Calculated properties

Q: What does r2SCAN with HSE06 band edges give for the Va(O) defect in LiNbO2 [#160] (Wyckoff position 3a (0, 0, 0.59))?
A: The transition level ε(1−/0) measured from the VBM is 1.65 eV, the transition level ε(1−/0) measured down from the CBM is 0.80 eV, the transition level ε(2−/1−) measured from the VBM is 2.12 eV and the transition level ε(2−/1−) measured down from the CBM is 0.33 eV.

Task: estimate the DD-RSH-CAM result for Ag on Ga's site in chalcopyrite AgGaS2 [I-42d] (remark: further charges may be stable).
Answer: transition level ε(1−/0) measured from the VBM 0.86 eV, transition level ε(1−/0) measured down from the CBM 1.97 eV, transition level ε(2−/1−) measured from the VBM 1.44 eV and transition level ε(2−/1−) measured down from the CBM 1.39 eV

Task: estimate the r2SCAN with HSE06 band edges result for Ag vacancy in Ag2VO2(AsO4) [P-1] (site 2i at 0.11 0.39 0.21) (remark: further charges may be stable).
Answer: transition level ε(1−/0) measured from the VBM 0.85 eV and transition level ε(1−/0) measured down from the CBM 2.06 eV

Task: estimate the hybrid DFT (HSE06) result for the Cl(O) defect in BaTe4O9 [#15] (Wyckoff site 8f, x = 0.11, y = 0.26, z = 0.43).
Answer: transition level ε(1−/1+) measured from the VBM 2.53 eV and transition level ε(1−/1+) measured down from the CBM 1.77 eV

Task: estimate the DD-RSH-CAM result for Li on Zn's site in Zn2SnSiN4 [Pmn21] (remark: further charges may be stable).
Answer: transition level ε(1−/0) measured from the VBM 0.88 eV and transition level ε(1−/0) measured down from the CBM 2.13 eV

Task: estimate the r2SCAN+rVV10 with HSE06 band edges result for the Va(Se) defect in ordered MoSe0.5S1.5 [#156].
Answer: transition level ε(1−/0) measured from the VBM 1.04 eV and transition level ε(1−/0) measured down from the CBM 0.13 eV

Q: What does hybrid DFT (HSE06) give for the Gd(Ca) defect in CaBi2O4 [#12] (remark: 4f levels left out)?
A: The transition level ε(0/1+) measured from the VBM is 2.90 eV and the transition level ε(0/1+) measured down from the CBM is 0.02 eV.

Task: estimate the r2SCAN+rVV10 with HSE06 band edges result for Al on Si's site in Ca2SiSe4 [Pnma] (remark: further charges may be stable).
Answer: transition level ε(1−/0) measured from the VBM 0.72 eV and transition level ε(1−/0) measured down from the CBM 2.73 eV

Task: estimate the DFT (r2SCAN) result for the La(Zr)–F(O) center in ZrSiO4 [#141] (remark: F_O–La_Zr(-2) has rearranged away from the named sites; the host may rearrange around F_O–La_Zr(-2)).
Answer: transition level ε(2−/0) measured from the VBM 4.89 eV

Task: estimate the r2SCAN with HSE06 band edges result for Cr on Sn's site in Mg2SnS4 [Pnma].
Answer: transition level ε(2−/1−) measured from the VBM 3.13 eV, transition level ε(2−/1−) measured down from the CBM 0.11 eV, transition level ε(4−/2−) measured from the VBM 3.14 eV and transition level ε(4−/2−) measured down from the CBM 0.11 eV

Task: estimate the r2SCAN with HSE06 band edges result for the N(O) defect in YBO2Se [#36] (Wyckoff position 4a (0, 0.03, 0.08)).
Answer: transition level ε(1−/0) measured from the VBM 0.12 eV and transition level ε(1−/0) measured down from the CBM 3.16 eV

Task: estimate the r2SCAN with HSE06 band edges result for the O(i) defect in Na2HgO2 [#139].
Answer: transition level ε(1−/0) measured from the VBM 1.39 eV, transition level ε(1−/0) measured down from the CBM 1.57 eV, transition level ε(2−/1−) measured from the VBM 2.30 eV and transition level ε(2−/1−) measured down from the CBM 0.65 eV

Task: estimate the hybrid DFT (HSE06) result for the Se(As) defect in InAsS3 [#62].
Answer: transition level ε(0/1+) measured from the VBM 0.80 eV, transition level ε(0/1+) measured down from the CBM 0.86 eV, transition level ε(1−/0) measured from the VBM 0.92 eV and transition level ε(1−/0) measured down from the CBM 0.74 eV

Q: What does r2SCAN with HSE06 band edges give for K on Zr's site in ZrO2 [Pca21]?
A: The transition level ε(1−/0) measured from the VBM is 1.13 eV, the transition level ε(1−/0) measured down from the CBM is 4.37 eV, the transition level ε(2−/1−) measured from the VBM is 1.54 eV, the transition level ε(2−/1−) measured down from the CBM is 3.96 eV, the transition level ε(3−/2−) measured from the VBM is 1.61 eV and the transition level ε(3−/2−) measured down from the CBM is 3.88 eV.

Q: What does DFT (r2SCAN) give for N on O's site next to Sc on Hf's site in monoclinic HfO2 [P21/c]?
A: The transition level ε(1+/2+) measured from the VBM is 0.83 eV and the transition level ε(2−/1+) measured from the VBM is 1.33 eV.

Q: What does hybrid DFT (HSE06) give for interstitial Zr in K2Zr(BO3)2 [R-3m] (remark: further charges may be stable)?
A: The transition level ε(0/1+) measured from the VBM is 4.86 eV and the transition level ε(0/1+) measured down from the CBM is 0.44 eV.